Simulation summary

| Crystal | Case | Theory | Remark | Bader charge of the largest adsorbed moiety of a molecule, averaged over the molecules [e] | Change in the surface-normal dipole moment per cell compared with the uninhibited surface, positive if its positive end is on the vacuum side [e Å] |
|---|---|---|---|---|---|
| amorphous SiO<sub>2</sub> with 4.1 OH/nm² | full inhibitor layer of imidazole (bound by imidazole → imidazole*), 1.45 nm² cell, 4.8 molecules per nm² | r²SCAN+rVV10 | one patch of a glass that a learned potential made; some protons have moved; the slab has a lower form; this layer may not form | 0.14 | 0.62 |